Within HSE06 on r²SCAN geometries, a Zn atom (bonded to 4 O at 1.86 to 2.08 Å) in melt-quenched amorphous InGaZnO4 (quench rate 3 K/ps) (sample 3, generated by quenching, no defect introduced) (remark: such values missed their lab check; a learned potential made the glass; the sign means little, as η is near 1) is found to have a ⁶⁷Zn quadrupole coupling C_Q (eQV_zz/h) of 32.2 MHz. Within r²SCAN, a Zn atom (bonded to 4 O; 3.88 Å from the defect) at an O vacancy holding two H (charge 0; as two H on metals; the missing O was bonded to 1 In and 3 Zn; nearest metals Zn at 2.1 Å, Zn at 2.1 Å, Zn at 2.3 Å, In at 2.3 Å and Zn at 3.2 Å) in indium zinc oxide (amorphous, 1 In per 3 Zn) (remark: such values missed their lab check; a learned potential made the glass) is found to have a ⁶⁷Zn quadrupole coupling C_Q (eQV_zz/h) of 17.2 MHz and a quadrupolar asymmetry of 0.74.